DFT results

According to DFT (PBEsol), CdZn2HgSeTe3 (Cm) (+1% biaxial strain in the (001) plane) has an energy relative to the unstrained structure of 0.927 meV/atom and a mean in-plane stress (negative in compression) of 0.500 GPa.